DFT results

When BiYNa (I4/mmm, #139) is calculated with SevenNet-0 (machine-learned potential), the elastic stiffness constant C44 is 3.71 GPa.
We ran MACE-MPA-0 (machine-learned potential) on Ga2InB2P5 (I-4m2, #119) and found that its elastic stiffness constant C44 is 42.65 GPa, its Voigt-Reuss-Hill Poisson ratio ν_VRH is 0.314, its Vickers hardness predicted by an empirical model is 5.576 GPa, its longitudinal wave speed cL in a polycrystal is 5.791 km s⁻¹, its polycrystalline shear wave velocity is 3.016 km s⁻¹ and its Debye temperature from elastic wave velocities is 386.1 K.
We ran PET-OMat-S (machine-learned potential) on Sn2SiGe3 (P3m1, #156) and found that its elastic stiffness constant C44 is 29.01 GPa.
We ran PET-OMAD-S (machine-learned potential) on Al2AgTi (P4/mmm, #123) and found that its elastic stiffness constant C44 is 70.91 GPa, its Voigt-Reuss-Hill Poisson ratio ν_VRH is 0.289, its longitudinal wave speed cL in a polycrystal is 5.647 km s⁻¹, its polycrystalline shear wave velocity is 3.078 km s⁻¹ and its Debye temperature from elastic wave velocities is 406.9 K.
When GeBiSbTe4 (R3m) is calculated with optB88-vdW, the elastic stiffness constant C44 is 23.11 GPa and the Voigt-Reuss-Hill Poisson ratio ν_VRH is 0.245.
We ran PET-OMAD-S (machine-learned potential) on AlGaInP3 (P3m1, #156) and found that its elastic stiffness constant C44 is 31.80 GPa.
We ran PBEsol on thorium silicate (I4_1/amd, #141) and found that its elastic stiffness constant C44 is 60.67 GPa, its Voigt-Reuss-Hill Poisson ratio ν_VRH is 0.347, its longitudinal wave speed cL in a polycrystal is 6.167 km s⁻¹, its polycrystalline shear wave velocity is 2.983 km s⁻¹ and its Debye temperature from elastic wave velocities is 420.7 K.
We ran PET-OMat-S (machine-learned potential) on CuNiCo (P3m1, #156) and found that its elastic stiffness constant C44 is 62.95 GPa, its Voigt-Reuss-Hill Poisson ratio ν_VRH is 0.313, its longitudinal wave speed cL in a polycrystal is 5.556 km s⁻¹, its polycrystalline shear wave velocity is 2.897 km s⁻¹ and its Debye temperature from elastic wave velocities is 432.2 K.
We ran PET-OMat-S (machine-learned potential) on Cu2Ni2Co (I4/mmm, #139) and found that its elastic stiffness constant C44 is 106.1 GPa, its Voigt-Reuss-Hill Poisson ratio ν_VRH is 0.326, its longitudinal wave speed cL in a polycrystal is 5.474 km s⁻¹, its polycrystalline shear wave velocity is 2.782 km s⁻¹ and its Debye temperature from elastic wave velocities is 415.0 K.
We ran SevenNet-0+D3(BJ) (machine-learned potential) on Sn3ZrS8 (R-3m, #166) and found that its elastic stiffness constant C44 is 17.11 GPa and its Voigt-Reuss-Hill Poisson ratio ν_VRH is 0.282.
When tungsten dinitride (P-6m2, #187) is calculated with PBEsol, the elastic stiffness constant C44 is 234.4 GPa, the Voigt-Reuss-Hill Poisson ratio ν_VRH is 0.238, the longitudinal wave speed cL in a polycrystal is 7.490 km s⁻¹, the polycrystalline shear wave velocity is 4.393 km s⁻¹ and the Debye temperature from elastic wave velocities is 686.7 K.
When Ga2TeSe (P3m1, #156) is calculated with MACE-MPA-0+D3(BJ) (machine-learned potential), the elastic stiffness constant C44 is 13.27 GPa and the Voigt-Reuss-Hill Poisson ratio ν_VRH is 0.250.
We ran SevenNet-l3i5 (machine-learned potential) on Ti2VCN2 (P3m1) and found that its elastic stiffness constant C44 is 175.9 GPa.
When TaMoN2 (P-3m1) is calculated with PET-OMAD-S (machine-learned potential), the elastic stiffness constant C44 is 265.9 GPa.
We ran PET-MAD-S 1.6+D3(BJ) (machine-learned potential) on GaInSb2 (P3m1, #156) and found that its elastic stiffness constant C44 is 20.24 GPa, its Voigt-Reuss-Hill Poisson ratio ν_VRH is 0.273, its Vickers hardness predicted by an empirical model is 3.725 GPa, its longitudinal wave speed cL in a polycrystal is 3.740 km s⁻¹, its polycrystalline shear wave velocity is 2.089 km s⁻¹ and its Debye temperature from elastic wave velocities is 219.4 K.
We ran MACE-MPA-0 (machine-learned potential) on HfTi2CN2 (P-3m1, #164) and found that its elastic stiffness constant C44 is 185.5 GPa, its Voigt-Reuss-Hill Poisson ratio ν_VRH is 0.223, its longitudinal wave speed cL in a polycrystal is 7.750 km s⁻¹, its polycrystalline shear wave velocity is 4.629 km s⁻¹ and its Debye temperature from elastic wave velocities is 696.1 K.